First-principles data

At the optB88-vdW//rev-vdW-DF2 level, SiH3OC(CH3)(CHC(CH3)(O))* → SiH3* + acac* on Ir(211) (acac: acetylacetonate) (remark: the same calculation in rev-vdW-DF2 missed its lab check; the path may rise further; the barrier may be far too high, as the path may not begin at the reactant's lowest pose; it probably has a faster way to split; only an estimate, as no saddle converged; a reactant or product has no intact minimum; further bonds break past the saddle) shows an energy of the transition state relative to the gas-phase reactant of -2.49 eV.